DD-PBE0 on HSE06 geometries run on monoclinic hafnia (P21/c), (V_O–Sr_Hf) defect complex, charge -1, spin 1/2, on the O site with 3 Hf at a mean 2.08 Å, about C1 symmetry, nucleus: Hf with 6 O at 1.98 to 2.24 Å, 3.56 Å from the atom with the most spin finished: integrated spin magnetization in the atom's Voronoi volume = 0.219 electrons
DD-PBE0 on HSE06 geometries run on 4H-silicon carbide, (Ti_Si–P_Si) defect complex, 4H polytype, charge 0, spin 1/2, on the quasi-cubic site of Si and the quasi-cubic site of Si, about C1 symmetry, nucleus: Si with 4 C at 1.87 to 1.90 Å, 3.03 Å from the atom with the most spin finished: integrated spin magnetization in the atom's Voronoi volume = 0.013 electrons